Calculated properties

wurtzite SiGe(112̄0) slab (space group P6₃mc), 5.9 Å thick hydrogen-passivated film
functional: PBE
slab thickness between the outermost non-H nuclei: 3.886 Å
shortest distance between non-H atoms: 2.409 Å

GeSi₃(112̄0) slab (space group R3m), 9.7 Å thick hydrogen-passivated film
functional: PBEsol
slab thickness between the outermost non-H nuclei: 7.811 Å
shortest distance between non-H atoms: 2.342 Å

Ge₃Si(112̄0) slab (space group P3m1), 11.8 Å thick hydrogen-passivated film
functional: PBEsol
slab thickness between the outermost non-H nuclei: 9.921 Å
shortest distance between non-H atoms: 2.393 Å

R8 tin(112̄0) slab, 7.0 Å thick hydrogen-passivated film
functional: PBEsol
slab thickness between the outermost non-H nuclei: 5.701 Å
shortest distance between non-H atoms: 2.805 Å